Calculated properties

PBEsol run on trigonal Ba3Mg4Zn2Sb6 (P31m) finished: directionally averaged hole effective mass (harmonic mean) = 0.175 m_0, E_mix (ref. BaZn2Sb2 and BaMg2Sb2, both P-3m1) = 10.14 meV atom⁻¹
LDA run on trigonal RbGeVCl6 (P312), (11-20) surface, film 6.5 angstroms in thickness finished: total magnetic moment per atom = 0.22 Bohr magnetons per atom
HSE03 run on Fe7Co2 (P-3m1), (10-10) surface, 10.3 Å film finished: total magnetic moment per atom = 2.64 Bohr magnetons per atom
HSE06 run on L12 zirconium trialuminide (Pm-3m) finished: computed band-gap energy = 0.00 eV; vs lab value: ZrAl3 (tetragonal, I4/mmm): band gap 0 eV (a metal, no gap)
PBEsol run on orthorhombic ordered Rb0.5Na0.5Mg0.25Cd0.75Bi (Fmm2) finished: computed band-gap energy = 0.00 eV
r2SCAN run on Mg5Zn4Al4 (P-1), neutral Al-on-Zn antisite, 26-atom cell finished: DOS near E_F (about ±0.4 eV) = 0.379 states/eV per atom
HSE06 run on rhombohedral BaCo3NiO8 (R-3m), rhodium substituting for nickel, substituted fraction x = 1/4 (remark: doubtful) finished: computed widest DOS gap near the Fermi level E_F = 0.604 eV, computed E_LUMO − E_HOMO = 0.604 eV
HSE12s run on orthorhombic MgV5Ru6 (Immm), (001) surface, film 6.3 angstroms in thickness finished: DOS near E_F (about ±0.2 eV) = 0.683 states/eV per atom
LDA run on monoclinic Hf3VS4Se4 (Pm), phosphorus substituting for selenium (site 3 of 4), x_P = 25% finished: DOS near E_F (about ±0.4 eV) = 0.314 states/eV per atom, net magnetic moment of the simulation cell (spin only) = 0.001 μB, maximum local spin moment = 0.001 μB
HSE06 run on L12 Pt3Sn (Pm-3m), Ca substituting for Sn, 1 in 8 finished: DOS near E_F (about ±0.4 eV) = 0.338 states/eV per atom
r2SCAN run on tetragonal ZrCuGe (P4/nmm) finished: DOS near E_F (about ±0.2 eV) = 0.370 states/eV per atom
HSE06 run on monoclinic Ba2Cu2HfS5 (C2/m) (remark: doubtful: it includes the strain energy of another functional's geometry) finished: ΔE_f = -1.62 eV/atom
PET-OMat-S (machine-learned potential) run on Au2Ag7InSn2 (Amm2), neutral Sn vacancy (next to 6 Ag, 2 In and 4 Sn), 36-atom cell, from the pure elements finished: energy of formation = -0.25 eV
LDA run on monoclinic Ag7AuGa2Sb (Cm) finished: V/N = 16.6 Å3/atom
HSE06 run on LiCdInSe3 (Cm), (010) surface, 10.5 Å film finished: surface energy per unit area = 0.35 J/m²
PET-OMat-S (machine-learned potential) run on monoclinic ordered Ta0.5Nb0.5Ge2 (C2/m) finished: shear modulus (VRH average) = 85.40 GPa, modulus of elasticity (Hill average) = 210.7 GPa, ν_VRH = 0.234, v_L (polycrystal) = 5.107 km s⁻¹, aggregate shear-wave velocity V_S = 3.011 km s⁻¹, elastic-constant Debye temperature T_D = 389.6 K
LDA run on monoclinic Au3Ag4In2 (C2/m), (001) surface, film 8.2 angstroms in thickness (remark: doubtful: it includes the strain energy of another functional's geometry) finished: surface energy per unit area = 1.51 J/m²
PBEsol run on Ta5Nb2Ni6 (R-3m), (10-11) surface, 8.3 Å film finished: surface energy per unit area = 2.99 J/m²
HSE06 run on monoclinic SrCa5O6 (C2/m), (010) surface, film 5.1 angstroms in thickness finished: computed minimum direct band gap = 2.384 eV
PBEsol run on tetragonal FeRh4ZnIn2 (P4/mmm) finished: elastic tensor component C13 = 158.6 GPa, elastic tensor component C33 = 261.4 GPa, elastic tensor component C44 = 95.45 GPa, maximum local spin moment = 3.286 μB, ν_VRH = 0.330
rVV10 run on hexagonal WMo2Se2Te4 (P-6m2), phosphorus substituting for tellurium (site 2 of 2), substituted fraction x = 1/16 (remark: doubtful) finished: net magnetic moment of the simulation cell (spin only) = 0.106 μB, maximum local spin moment = 0.014 μB
MACE-MPA-0+D3(BJ) (machine-learned potential) run on monoclinic ordered Cd0.25Zn0.75S (Cm), neutral sulfur-site vacancy (site 3 of 4), pure-element reservoirs, 32-atom supercell finished: energy of formation = 4.17 eV
HISS run on Ba3SrTa2O9 (P-3m1) finished: computed widest DOS gap near the Fermi level E_F = 5.731 eV, computed E_LUMO − E_HOMO = 5.731 eV
HSE06 run on triclinic Sn6CGe5 (P1), phosphorus substituting for germanium (site 5 of 5), substituted fraction x = 1/10 finished: DOS near E_F (about ±0.4 eV) = 0.131 states/eV per atom